DFT results

Task: estimate the r²SCAN+rVV10 result for the reaction Si-N + HCl → Si-Cl + H-N of one molecule with one Si-N bond in Si2N2O with an amorphous structure (at one 1.73 Å bond picked for a low transition state, with the attacked Si bonded to 1 O and 3 N, and the leaving N to 3 Si at angles of 93° and 156° to the bond, with the molecule beside it, before it reacts) (remark: a learned potential made the glass).
Answer: d(Si–N) between the attacked and leaving atoms 1.74 angstrom, interatomic distance from the attacked Si center to the Cl of the reacting molecule 3.48 angstrom, Cl–H distance (Cl from the molecule, H the transferred atom) 1.31 angstrom and distance d(N–H) between the leaving and transferred atoms 3.30 angstrom